First-principles data

amorphous SiO2 with 4.1 OH/nm², band of the Si-O stretch of OH bonded to Si (the lower in wavenumber of 2 such; 2 modes per cell) at the reacting site after the step O-H* + Si(nPr)(OMe)3 → O-Si(OMe)3* + C3H8, 1.5 nm² cell by r2SCAN+rVV10 (remark: such values missed their lab check in r2SCAN+rVV10; one small patch, and a learned potential made the glass; the product may have lower forms) -> harmonic frequency ω of the band's lowest-frequency mode 925 cm⁻¹, position of the band's highest-lying mode in the harmonic approximation 941 cm⁻¹